amorphous InGaZnO4, In atom (bonded to 4 O; to 5 O without the defect; 2.76 Å from the defect) at an O vacancy holding one H (charge +1; as H on metal; the missing O was bonded to 3 In and 1 Zn; nearest metals Zn at 2.1 Å, In at 2.1 Å, In at 2.6 Å, In at 2.8 Å and Ga at 3.0 Å) by LAK on r²SCAN geometries (remark: such values missed their lab check, which had only other elements; a learned potential made the glass; the structure isn't a minimum in HSE06) => QCC C_Q for In-115 -281 MHz